compound, space group, theory, result
Cd4S3Te, "Pmn21, No. 31", HISS, average volume per atom 27.2 Å3/atom
Ta2V3Re, R-3m, HSE12s, computed band gap Eg 0.00 eV